Within r2SCAN+rVV10, CdGaAsO (space group P6$_{3}$mc) is found to have a density of 6.40 g/cm³, an energy above competing phases of 210 meV/atom, a cohesive energy of 3.39 eV/atom and a states at Fermi level of 0.03 per eV per atom. Cu$_{3}$NiO$_{6}$ (space group C2/m) was studied in r2SCAN+U, where its density equals 5.42 g/cm³, its energy above competing phases equals 131 meV/atom and its states at Fermi level equals 0.27 per eV per atom. MoMnSi (space group Pnma) was studied in DFT-r2SCAN, where its density equals 7.31 g/cm³, its energy above competing phases equals 3 meV/atom, its cohesive energy equals 4.87 eV/atom and its states at Fermi level equals 0.36 per eV per atom. Ti$_{2}$FeN (space group R$\bar{3}$m) was studied in DFT-r2SCAN, where its density equals 5.65 g/cm³, its energy above competing phases equals 174 meV/atom, its cohesive energy equals 5.66 eV/atom and its states at Fermi level equals 0.54 per eV per atom. Bi2UO6 (space group P-3m1) was studied in r2SCAN+U, where its density equals 9.98 g/cm³ and its energy above competing phases equals 23 meV/atom. TbMnMo$_{5}$S$_{8}$ (space group P1) was studied in DFT-r2SCAN, where its density equals 5.72 g/cm³. Within DFT-r2SCAN, delafossite CuCoO$_{2}$ (space group R$\bar{3}$m) is found to have a density of 6.55 g/cm³, an energy above competing phases of -53 meV/atom and a cohesive energy of 4.66 eV/atom. Within r2SCAN+U+rVV10, TiCO$_{3}$ (space group P1) is found to have a density of 3.21 g/cm³, an energy above competing phases of 40 meV/atom and a states at Fermi level of 0.03 per eV per atom. Within r2SCAN+rVV10, Nb$_{2}$SeS$_{2}$ (space group C2/c) is found to have a density of 5.72 g/cm³, an energy above competing phases of 8 meV/atom and a cohesive energy of 5.73 eV/atom. Within DFT-r2SCAN, Y$_{2}$HfSi (space group C2/m) is found to have a density of 6.37 g/cm³, an energy above competing phases of 80 meV/atom, a cohesive energy of 5.30 eV/atom and a states at Fermi level of 0.68 per eV per atom. ZrWSe$_{4}$ (space group P312) was studied in r2SCAN+rVV10, where its density equals 6.97 g/cm³, its energy above competing phases equals 5 meV/atom and its cohesive energy equals 5.28 eV/atom. Within DFT-r2SCAN, ZnSeI$_{4}$ (space group I$\bar{4}$) is found to have a density of 4.70 g/cm³ and a cohesive energy of 1.77 eV/atom. Within DFT-r2SCAN, Fe$_{5}$Si$_{3}$ (space group P4/mmm) is found to have a density of 6.89 g/cm³, an energy above competing phases of 88 meV/atom, a cohesive energy of 4.82 eV/atom and a states at Fermi level of 0.44 per eV per atom. Experiment gives Fe5Si3 (hexagonal, P63/mcm) a density of 6.55 g/cm³. Within DFT-r2SCAN, TaNi$_{4}$CuZn$_{3}$Ga (space group R3m) is found to have a density of 9.99 g/cm³, a cohesive energy of 4.02 eV/atom and a states at Fermi level of 0.505 per eV per atom. Tc$_{2}$ZnSi$_{3}$ (space group Amm2) was studied in DFT-r2SCAN, where its density equals 7.38 g/cm³, its energy above competing phases equals 27 meV/atom and its cohesive energy equals 5.12 eV/atom. Within r2SCAN+U, LiSc$_{4}$AlO$_{8}$ (space group F$\bar{4}$3m) (without spin polarization) is found to have a density of 3.53 g/cm³. Within r2SCAN+rVV10, MgAuScSiS$_{4}$ (space group C2/m) is found to have a density of 3.62 g/cm³, an energy above competing phases of 219 meV/atom and a cohesive energy of 4.50 eV/atom. Within DFT-r2SCAN, Sr3ZrO5 (space group C2) is found to have a density of 4.97 g/cm³, an energy above competing phases of 46 meV/atom and a cohesive energy of 6.08 eV/atom. Cu$_{3}$Ga$_{2}$Sb$_{3}$ (space group P3) was studied in r2SCAN+rVV10, where its density equals 6.21 g/cm³, its energy above competing phases equals 254 meV/atom, its cohesive energy equals 3.21 eV/atom and its states at Fermi level equals 0.33 per eV per atom. Within DFT-r2SCAN, Cr$_{5}$B (space group I$\bar{4}$m2) is found to have a density of 6.63 g/cm³, an energy above competing phases of 9 meV/atom, a cohesive energy of 4.07 eV/atom and a states at Fermi level of 0.27 per eV per atom. Within r2SCAN+U, K$_{2}$Cu$_{3}$O$_{4}$ (space group C2/m) is found to have a density of 4.86 g/cm³. Within DFT-r2SCAN, Zn$_{3}$RuO$_{5}$ (space group Pnma) is found to have a density of 5.98 g/cm³, an energy above competing phases of 77 meV/atom and a cohesive energy of 4.18 eV/atom. Within DFT-r2SCAN, VMoC (space group Pmn2$_{1}$) is found to have a density of 7.60 g/cm³, an energy above competing phases of 45 meV/atom, a cohesive energy of 6.35 eV/atom and a states at Fermi level of 0.51 per eV per atom. NaMgAlIrO$_{6}$ (space group R3) was studied in r2SCAN+rVV10, where its density equals 6.04 g/cm³, its energy above competing phases equals 91 meV/atom and its cohesive energy equals 5.13 eV/atom. Within DFT-PBEsol, LiTi2Fe2Rh4Ga3 (space group P-3m1) is found to have a density of 9.06 g/cm³, an energy above competing phases of 24 meV/atom and a states at Fermi level of 0.45 per eV per atom. Within r2SCAN+rVV10, ScGa2CrSe6 (space group Pmn21) is found to have a density of 4.81 g/cm³, an energy above competing phases of 5 meV/atom and a cohesive energy of 4.08 eV/atom. Within DFT-r2SCAN, Ti8Co2CuC8 (space group Cmme) is found to have a density of 5.52 g/cm³, an energy above competing phases of 62 meV/atom, a cohesive energy of 6.64 eV/atom and a states at Fermi level of 0.21 per eV per atom. MnTi2GeO6 (space group P-3) was studied in r2SCAN+U, where its density equals 4.16 g/cm³ and its energy above competing phases equals 49 meV/atom. Pd$_{2}$InF$_{7}$ (space group P$\bar{1}$) was studied in DFT-r2SCAN, where its density equals 5.41 g/cm³, its energy above competing phases equals 14 meV/atom and its cohesive energy equals 3.63 eV/atom. Ti11CrAl6N6 (space group P31m) was studied in DFT-r2SCAN, where its density equals 4.41 g/cm³, its energy above competing phases equals 45 meV/atom, its cohesive energy equals 5.60 eV/atom and its states at Fermi level equals 0.44 per eV per atom. Fe$_{2}$Ga (space group P6$_{3}$/mmc) was studied in DFT-r2SCAN, where its density equals 7.97 g/cm³, its energy above competing phases equals 92 meV/atom, its cohesive energy equals 4.09 eV/atom and its states at Fermi level equals 0.63 per eV per atom. Within DFT-r2SCAN, Fe$_{2}$Co$_{4}$AlGe (space group Amm2) (without spin polarization) is found to have a density of 8.64 g/cm³, a cohesive energy of 4.20 eV/atom and a states at Fermi level of 1.825 per eV per atom.